DFT results

Ir2Pd3 in R-3m, Ni on the Pd site (next to 3 Ir and 9 Pd), site fraction 1/21 | DFT (PBEsol) | density of states within about 0.4 eV of the Fermi level: 1.267 states/eV per atom
nickel monoboride in I41/amd | DFT-LDA (remark: doubtful: it includes the strain energy of another functional's geometry) | formation energy: -0.29 eV/atom [experimental value: NiB (orthorhombic, Cmcm): formation enthalpy -46.4 kJ/mol (298 K)]
Ba2ZnSi2O7 in C2/c, S substituting for O (site 4 of 4), 1 in 14 | SevenNet-l3i5 (machine-learned potential) | substitution energy: 3.20 eV
VSb3Se8 in R-3m | HSE06+D3(BJ) | density of states within about 0.4 eV of the Fermi level: 0.148 states/eV per atom | spin polarisation near the Fermi level: -51.69 % | largest spin moment on one atom: 2.072 μB